Calculated properties

DFT-r2SCAN gives glaserite-type K3LuO8V2 an enthalpy of formation of -2.8 eV/atom.

vdW-DF-cx predicts that Ag3Hg2 in C2/m, no. 12 has an enthalpy of formation of -0.2 eV/atom.

PET-OMat-S (machine-learned potential) gives AuGeSb in P2_13, no. 198 an enthalpy of formation of 0.0 eV/atom.

DFT-PBEsol gives As7BGa6 in R3m, no. 160 an enthalpy of formation of -0.2 eV/atom.

SG4 gives Ca2CuZn3 in R-3m, no. 166 an enthalpy of formation of -0.2 eV/atom.

DFT-PBEsol gives BaInPdZn2 in I4mm, no. 107 an enthalpy of formation of -0.4 eV/atom.

r2SCAN-L gives Ag3PtTa2 in R-3m, no. 166 (remark: doubtful: it includes the strain energy of another functional's geometry) an enthalpy of formation of 0.5 eV/atom.

r2SCAN+SOC gives CaK2Te4Zn2 in C2/m, no. 12 an enthalpy of formation of -1.1 eV/atom.